Relaxed structures from a DFT study of O on Sb's site in GaSb (F-43m)

They can include metastable forms and reference structures, such as a clean host or a free molecule. Learned potentials proposed many of the starting structures, and made any amorphous part.

A periodic cell (Ga108OSb107, net moment 1 μB), relaxed in HSE06:
216
Lattice="0.0002 0 -18.3959 18.3976 0 -0.0002 0 -18.3979 0" pbc="T T T"
Ga 3.106 -15.325 -18.384
Ga 15.275 -15.27 -18.361
Ga 12.228 -12.251 -18.392
Ga 18.386 -6.174 -18.383
Sb 1.521 -4.551 -16.969
Sb 4.427 -1.562 -17.042
Sb 17.005 -1.434 -17.002
Sb 7.637 -16.888 -16.878
Sb 13.786 -16.856 -16.857
Sb 4.619 -13.777 -16.856
Sb 10.712 -13.808 -16.867
Sb 1.536 -10.731 -16.863
Sb 7.675 -10.721 -16.874
Sb 13.778 -10.724 -16.861
Sb 4.599 -7.658 -16.882
Sb 16.855 -7.689 -16.852
Sb 10.741 -7.636 -16.876
Sb 7.646 -4.582 -16.883
Sb 13.844 -4.565 -16.885
Sb 10.727 -1.532 -16.872
Sb 1.529 -16.747 -16.799
Sb 16.849 -13.764 -16.845
Ga 15.404 -18.38 -15.4
Ga 3.062 -6.087 -15.391
Ga 12.287 -3.051 -15.35
Ga 0.011 -3.024 -15.398
Ga 6.021 -3.05 -15.434
Ga 3.043 0 -15.38
Ga 6.13 -15.339 -15.334
Ga 12.244 -15.335 -15.317
Ga 18.363 -15.269 -15.273
Ga 3.065 -12.258 -15.325
Ga 9.189 -12.265 -15.329
Ga 15.312 -12.243 -15.312
Ga 0 -9.205 -15.32
Ga 6.13 -9.192 -15.34
Ga 12.253 -9.179 -15.33
Ga 9.191 -6.109 -15.344
Ga 15.337 -6.12 -15.336
Ga 9.178 -0.008 -15.34
Sb 7.605 -1.546 -13.855
Sb 4.59 -16.884 -13.824
Sb 10.713 -16.875 -13.793
Sb 16.861 -16.855 -13.783
Sb 1.538 -13.769 -13.766
Sb 7.661 -13.803 -13.795
Sb 13.79 -13.8 -13.788
Sb 4.605 -10.722 -13.795
Sb 10.731 -10.729 -13.8
Sb 16.864 -10.726 -13.776
Sb 7.672 -7.659 -13.81
Sb 13.801 -7.65 -13.8
Sb 1.541 -7.637 -13.827
Sb 4.584 -4.589 -13.818
Sb 10.745 -4.584 -13.818
Sb 16.887 -4.567 -13.84
Sb 1.533 -1.525 -13.817
Sb 13.846 -1.512 -13.846
Ga 3.063 -15.353 -12.271
Ga 9.186 -15.337 -12.251
Ga 6.123 -12.274 -12.258
Ga 12.258 -12.262 -12.257
Ga 3.06 -9.187 -12.267
Ga 9.194 -9.198 -12.266
Ga 15.329 -9.18 -12.254
Ga 0.005 -6.106 -12.286
Ga 6.128 -6.127 -12.283
Ga 12.264 -6.118 -12.266
Ga 3.06 -3.055 -12.272
Ga 9.183 -3.055 -12.302
Ga 15.35 -3.052 -12.286
Ga 0.006 0 -12.265
Ga 6.122 -0.006 -12.275
Ga 12.287 -0.001 -12.284
Ga 15.32 -15.333 -12.242
Ga 18.394 -12.253 -12.228
Sb 7.676 -4.599 -10.753
Sb 1.538 -16.875 -10.723
Sb 7.653 -16.877 -10.725
Sb 13.796 -16.874 -10.712
Sb 4.596 -13.823 -10.729
Sb 10.728 -13.802 -10.726
Sb 16.87 -13.809 -10.709
Sb 1.546 -10.733 -10.703
Sb 7.666 -10.738 -10.733
Sb 13.803 -10.73 -10.729
Sb 4.605 -7.657 -10.732
Sb 10.739 -7.666 -10.738
Sb 16.877 -7.64 -10.737
Sb 1.537 -4.588 -10.732
Sb 13.817 -4.585 -10.745
Sb 4.596 -1.531 -10.73
Sb 10.746 -1.538 -10.747
Sb 16.873 -1.531 -10.728
Ga 0.005 -15.353 -9.172
Ga 6.11 -15.357 -9.173
Ga 12.256 -15.336 -9.184
Ga 3.057 -12.324 -9.164
Ga 9.191 -12.274 -9.189
Ga 15.332 -12.266 -9.189
Ga 0.005 -9.179 -9.195
Ga 6.126 -9.211 -9.198
Ga 12.267 -9.199 -9.195
Ga 3.07 -6.118 -9.195
Ga 9.204 -6.133 -9.205
Ga 15.341 -6.111 -9.191
Ga 0.015 -3.051 -9.182
Ga 6.144 -3.069 -9.212
Ga 12.301 -3.056 -9.184
Ga 3.059 -0.011 -9.173
Ga 9.2 -0.009 -9.197
Ga 15.344 -0.006 -9.176
Sb 10.729 -16.877 -7.652
Sb 7.661 -13.819 -7.66
Sb 13.798 -13.803 -7.659
Sb 4.6 -10.765 -7.667
Sb 10.735 -10.738 -7.664
Sb 16.876 -10.725 -7.67
Sb 1.546 -7.655 -7.657
Sb 7.675 -7.677 -7.674
Sb 13.811 -7.662 -7.67
Sb 4.62 -4.589 -7.671
Sb 10.754 -4.601 -7.676
Sb 7.664 -1.542 -7.663
Sb 4.601 -16.904 -7.622
Sb 16.882 -16.888 -7.632
Sb 1.548 -13.881 -7.592
Sb 16.882 -4.584 -7.646
Sb 1.544 -1.54 -7.626
Sb 13.855 -1.547 -7.609
Ga 0.024 -18.39 -6.06
Ga 9.176 -15.355 -6.109
Ga 15.337 -15.336 -6.128
Ga 0.006 -12.273 -6.141
Ga 6.12 -12.303 -6.117
Ga 12.262 -12.272 -6.123
Ga 3.07 -9.223 -6.144
Ga 9.202 -9.209 -6.127
Ga 15.34 -9.195 -6.131
Ga 0.015 -6.117 -6.117
Ga 6.145 -6.134 -6.146
Ga 12.284 -6.128 -6.13
Ga 9.212 -3.07 -6.147
Ga 3.167 -3.007 -6.096
Ga 6.071 -0.1 -6.069
Ga 12.278 -0.006 -6.121
Ga 3.044 -15.474 -5.995
Ga 15.432 -3.05 -6.022
Sb 7.627 -16.903 -4.599
Sb 13.827 -16.883 -4.588
Sb 4.577 -13.836 -4.572
Sb 10.733 -13.82 -4.595
Sb 16.86 -13.781 -4.609
Sb 7.67 -10.762 -4.6
Sb 1.537 -10.744 -4.601
Sb 13.798 -10.724 -4.6
Sb 4.632 -7.709 -4.632
Sb 10.736 -7.659 -4.601
Sb 16.882 -7.661 -4.598
Sb 1.629 -4.613 -4.628
Sb 7.675 -4.592 -4.62
Sb 13.819 -4.591 -4.584
Sb 10.733 -1.533 -4.597
Sb 1.571 -17.08 -4.359
Sb 17.041 -1.565 -4.428
Sb 4.435 -1.385 -4.439
Ga 6.093 -3.004 -3.185
Ga 12.274 -15.351 -3.062
Ga 18.388 -15.336 -3.111
Ga 9.166 -12.322 -3.056
Ga 15.327 -12.259 -3.066
Ga 0.008 -9.207 -3.067
Ga 6.146 -9.221 -3.07
Ga 12.269 -9.188 -3.063
Ga 3.107 -6.188 -3.105
Ga 9.197 -6.119 -3.076
Ga 15.393 -6.088 -3.063
Ga 12.272 -3.057 -3.061
Ga 9.176 -0.012 -3.059
Ga 5.996 -15.475 -3.041
Ga 3.05 -12.283 -3.049
Ga 15.381 -0.002 -3.041
Ga 0.388 -3.071 -2.868
Ga 1.943 -0.246 -1.93
O 1.804 -2.233 -1.804
Sb 4.371 -17.074 -1.551
Sb 4.631 -4.609 -1.635
Sb 10.727 -16.875 -1.536
Sb 16.804 -16.752 -1.525
Sb 7.595 -13.88 -1.544
Sb 1.525 -13.822 -1.525
Sb 13.768 -13.767 -1.535
Sb 4.603 -10.742 -1.538
Sb 10.703 -10.731 -1.543
Sb 16.865 -10.731 -1.533
Sb 1.544 -7.672 -1.544
Sb 7.657 -7.652 -1.548
Sb 13.828 -7.638 -1.539
Sb 10.733 -4.589 -1.537
Sb 16.971 -4.552 -1.521
Sb 7.628 -1.545 -1.55
Sb 13.816 -1.526 -1.533
Ga 2.87 -3.073 -0.389
Ga 0.137 -18.168 -0.131
Ga 9.175 -15.354 -0.004
Ga 0.001 -12.268 -0.002
Ga 6.144 -12.268 -0.006
Ga 3.068 -9.205 -0.009
Ga 9.197 -9.173 -0.008
Ga 15.321 -9.205 -0.001
Ga 6.116 -6.113 -0.019
Ga 12.29 -6.103 -0.008
Ga 9.183 -3.051 -0.02
Ga 15.401 -3.023 -0.013
Ga 6.072 -0.001 -0.024
Ga 12.267 -0.002 -0.003

A periodic cell (Ga108OSb107, charge -1), relaxed in HSE06:
216
Lattice="0.0002 0 -18.3959 18.3976 0 -0.0002 0 -18.3979 0" pbc="T T T"
Ga 6.162 -18.366 -18.365
Ga 3.095 -15.31 -18.367
Sb 1.524 -4.448 -17.008
Sb 17.01 -1.542 -17.01
Sb 1.576 -16.888 -16.884
Sb 13.823 -16.884 -16.882
Sb 10.749 -13.795 -16.865
Sb 16.879 -13.819 -16.881
Sb 1.532 -10.723 -16.871
Sb 7.665 -10.715 -16.866
Sb 13.811 -10.729 -16.874
Sb 10.732 -7.656 -16.874
Sb 4.579 -7.64 -16.884
Sb 16.879 -7.637 -16.885
Sb 7.648 -4.586 -16.879
Sb 13.819 -4.587 -16.882
Sb 4.599 -1.483 -16.864
Sb 10.74 -1.533 -16.869
Sb 7.696 -16.843 -16.843
Sb 4.616 -13.772 -16.846
Ga 0.009 -15.362 -15.358
Ga 3.043 -6.034 -15.43
Ga 15.428 -0.023 -15.429
Ga 3.097 -18.366 -15.301
Ga 6.144 -15.32 -15.318
Ga 12.288 -15.341 -15.34
Ga 3.064 -12.251 -15.327
Ga 9.205 -12.258 -15.335
Ga 15.341 -12.277 -15.348
Ga -0.002 -9.18 -15.347
Ga 6.121 -9.177 -15.342
Ga 12.266 -9.199 -15.342
Ga 9.189 -6.125 -15.345
Ga 15.335 -6.13 -15.343
Ga 0 -3.063 -15.349
Ga 6.115 -3.06 -15.347
Ga 12.282 -3.068 -15.343
Ga 9.215 -0.001 -15.324
Sb 1.537 -7.611 -13.853
Sb 13.85 -1.529 -13.851
Sb 10.75 -16.866 -13.795
Sb 16.878 -16.882 -13.816
Sb 4.619 -16.843 -13.767
Sb 1.538 -13.814 -13.816
Sb 7.675 -13.788 -13.788
Sb 13.809 -13.802 -13.802
Sb 4.596 -10.715 -13.798
Sb 10.736 -10.728 -13.799
Sb 16.873 -10.735 -13.815
Sb 7.66 -7.656 -13.803
Sb 13.799 -7.665 -13.809
Sb 4.584 -4.586 -13.814
Sb 10.728 -4.592 -13.812
Sb 16.869 -4.594 -13.81
Sb 1.539 -1.527 -13.809
Sb 7.653 -1.525 -13.81
Ga 9.206 -15.336 -12.257
Ga 15.34 -15.349 -12.275
Ga 0.002 -12.279 -12.278
Ga 6.128 -12.258 -12.258
Ga 12.269 -12.27 -12.268
Ga 3.054 -9.167 -12.286
Ga 9.195 -9.196 -12.268
Ga 15.332 -9.207 -12.278
Ga 0.003 -6.127 -12.275
Ga 6.118 -6.125 -12.274
Ga 12.259 -6.132 -12.277
Ga 3.06 -3.059 -12.265
Ga 9.187 -3.064 -12.276
Ga 15.338 -3.064 -12.274
Ga 0.009 -0.007 -12.264
Ga 12.297 -0.013 -12.283
Ga 3.065 -15.324 -12.248
Ga 6.138 -0.001 -12.248
Sb 1.533 -16.868 -10.724
Sb 7.668 -16.866 -10.714
Sb 13.81 -16.875 -10.73
Sb 4.597 -13.795 -10.714
Sb 10.736 -13.801 -10.727
Sb 16.873 -13.814 -10.736
Sb 1.537 -10.74 -10.743
Sb 7.663 -10.728 -10.728
Sb 13.8 -10.736 -10.735
Sb 4.589 -7.656 -10.731
Sb 10.728 -7.664 -10.735
Sb 16.866 -7.673 -10.747
Sb 1.529 -4.595 -10.731
Sb 7.651 -4.592 -10.735
Sb 13.793 -4.598 -10.746
Sb 4.594 -1.533 -10.724
Sb 10.721 -1.53 -10.742
Sb 16.869 -1.537 -10.73
Ga -0.001 -15.345 -9.18
Ga 6.122 -15.341 -9.176
Ga 12.267 -15.345 -9.197
Ga 3.055 -12.283 -9.167
Ga 9.195 -12.27 -9.195
Ga 15.332 -12.281 -9.205
Ga 0 -9.209 -9.205
Ga 6.12 -9.199 -9.197
Ga 12.262 -9.203 -9.201
Ga 3.06 -6.125 -9.187
Ga 9.186 -6.132 -9.204
Ga 15.329 -6.138 -9.213
Ga 0.001 -3.068 -9.183
Ga 6.119 -3.068 -9.181
Ga 12.255 -3.067 -9.209
Ga 3.049 -0.017 -9.18
Ga 9.18 -0.013 -9.167
Ga 15.342 -0.007 -9.184
Sb 10.733 -16.875 -7.653
Sb 7.661 -13.802 -7.655
Sb 13.799 -13.811 -7.664
Sb 4.589 -10.729 -7.653
Sb 10.728 -10.736 -7.663
Sb 16.866 -10.748 -7.671
Sb 1.521 -7.665 -7.669
Sb 7.654 -7.665 -7.665
Sb 13.793 -7.67 -7.67
Sb 10.717 -4.598 -7.671
Sb 16.853 -4.613 -7.674
Sb 13.791 -1.544 -7.672
Sb 4.581 -16.884 -7.641
Sb 16.88 -16.884 -7.64
Sb 1.54 -13.85 -7.614
Sb 4.58 -4.587 -7.644
Sb 1.524 -1.539 -7.637
Sb 7.612 -1.529 -7.614
Ga 9.188 -15.349 -6.123
Ga 15.336 -15.345 -6.128
Ga 0.003 -12.278 -6.124
Ga 6.115 -12.277 -6.123
Ga 12.259 -12.281 -6.131
Ga 3.058 -9.184 -6.123
Ga 9.185 -9.207 -6.131
Ga 15.327 -9.216 -6.137
Ga 6.12 -6.13 -6.129
Ga 12.25 -6.138 -6.135
Ga 18.393 -6.126 -6.122
Ga 3.017 -3.104 -6.077
Ga 9.189 -3.064 -6.126
Ga 15.33 -3.074 -6.134
Ga 18.359 -0.052 -6.069
Ga 12.279 -0.007 -6.122
Ga 3.044 -15.433 -6.035
Ga 6.034 -0.023 -6.035
Sb 7.647 -16.882 -4.586
Sb 13.823 -16.884 -4.583
Sb 4.582 -13.819 -4.585
Sb 10.727 -13.814 -4.591
Sb 16.872 -13.814 -4.592
Sb 1.529 -10.73 -4.596
Sb 7.648 -10.735 -4.591
Sb 13.792 -10.748 -4.598
Sb 10.716 -7.673 -4.597
Sb 16.851 -7.675 -4.612
Sb 4.577 -7.637 -4.585
Sb 7.653 -4.594 -4.595
Sb 13.789 -4.613 -4.611
Sb 1.413 -4.539 -4.553
Sb 16.902 -1.654 -4.561
Sb 10.733 -1.537 -4.595
Sb 4.452 -1.542 -4.454
Sb 1.533 -17.018 -4.448
Ga 0.003 -15.364 -3.063
Ga 6.105 -15.362 -3.058
Ga 12.283 -15.345 -3.067
Ga 3.058 -12.268 -3.058
Ga 9.185 -12.279 -3.064
Ga 15.339 -12.278 -3.063
Ga 0 -9.185 -3.066
Ga 6.115 -9.18 -3.068
Ga 12.258 -9.209 -3.066
Ga 3.011 -6.065 -3.107
Ga 9.188 -6.127 -3.064
Ga 15.341 -6.127 -3.071
Ga 6.113 -3.063 -3.066
Ga 12.28 -3.068 -3.066
Ga 15.394 -0.052 -3.105
Ga 9.199 -0.007 -3.057
Ga 0.3 -2.743 -2.765
Ga 2.87 -0.216 -2.632
Sb 16.91 -4.539 -1.654
Sb 17.015 -17.018 -1.534
Sb 4.579 -16.887 -1.49
Sb 10.739 -16.868 -1.533
Sb 13.85 -13.85 -1.527
Sb 1.536 -13.814 -1.53
Sb 7.647 -13.814 -1.528
Sb 4.591 -10.723 -1.534
Sb 10.72 -10.74 -1.53
Sb 16.868 -10.73 -1.537
Sb 13.794 -7.665 -1.545
Sb 1.522 -7.63 -1.544
Sb 7.61 -7.611 -1.529
Sb 10.732 -4.595 -1.537
Sb 4.454 -4.448 -1.543
Sb 7.653 -1.527 -1.528
Sb 13.827 -1.539 -1.542
O 2.06 -1.046 -1.007
Ga 2.895 -2.643 -0.172
Ga 0.434 -0.217 -0.197
Ga 18.356 -6.065 -0.056
Ga 15.428 -15.433 -0.023
Ga 9.215 -15.324 -0.002
Ga 0.008 -12.268 -0.009
Ga 6.135 -12.251 -0.002
Ga 12.296 -12.283 -0.012
Ga 3.046 -9.178 -0.02
Ga 9.177 -9.167 -0.012
Ga 15.341 -9.184 -0.008
Ga 12.276 -6.125 -0.007
Ga 6.032 -6.034 -0.023
Ga 9.198 -3.059 -0.007
Ga 15.387 -3.104 -0.05
Ga 12.283 -0.017 -0.017
